1. atomic Cl adsorbed on fluorinated wurtzite ZnO(10-10), with 11.9 F per nm², adsorbate surface density 0.75 × 10¹⁸ m⁻²: r2SCAN+rVV10 (remark: the gap nearly closes, so it's sensitive to the cell and method; the surface is metastable, as it has a lower form; a bond of the surface opens) length of the shortest adsorbate-to-surface Cl-Zn bond 2.24 Å
2. MoOCl4 adsorbed on Mo(110) precovered with 14.3 Zn per nm², 1.12 nm² cell: rev-vdW-DF2 d(Cl_ads–Zn_surf), shortest 2.46 Å, d_max(Mo-Cl) within the adsorbate 2.43 Å, intramolecular Mo–O bond length of the adsorbed species 1.66 Å